r2SCAN predicts that a (151) slab of TiCoPt in No. 63 has a work function Φ of 4.45 eV.
PBEsol gives a (010) slab of Sc5Ge4 in No. 62 a work function Φ of 4.80 eV.
r2SCAN gives a (10-12) slab of Ti3V2Ge3 in No. 193 a work function Φ of 4.32 eV.
r2SCAN predicts that a (210) slab of Nb6ReAu in No. 200 has a work function Φ of 4.13 eV.
r2SCAN+rVV10 gives the (211) surface of TiGe in Pnma a work function Φ of 4.17 eV.
r2SCAN gives a (110) slab of Pr2CdSi2 in No. 127 a work function Φ of 3.49 eV.
r2SCAN gives the (011) surface of CaNi4O6 in Cmcm a work function Φ of 5.37 eV.
r2SCAN gives a (112) slab of ZrMoAl6 in No. 123 a work function Φ of 4.07 eV.
r2SCAN+rVV10 gives a (105) slab of Sc4TiCo5 in No. 123 a work function Φ of 4.16 eV.
r2SCAN+rVV10 predicts that a (111) slab of A15 Ta3Au in No. 223 has a work function Φ of 4.16 eV.
PBEsol gives a (11-20) slab of BaNbS3 in No. 194 a work function Φ of 4.23 eV.
r2SCAN predicts that a (010) slab of CrRh6Ga5 in No. 65 has a work function Φ of 4.95 eV.
r2SCAN+rVV10 predicts that the (20-21) surface of NiAs-type NbS in P63/mmc has a work function Φ of 3.98 eV.
r2SCAN predicts that a (11-3) slab of Li2Ag4In3 in No. 12 has a work function Φ of 4.02 eV.
r2SCAN predicts that the (111) surface of Ag2C3Se3 in P-1 has a work function Φ of 5.18 eV.
r2SCAN predicts that a (131) slab of Hf3PN in No. 63 has a work function Φ of 3.53 eV.